First-principles data

Formula; Space group; Theory; Average volume per atom [Å³/atom]
monoclinic Ti8Si2C3N; Cm; GGA-PBEsol; 12.3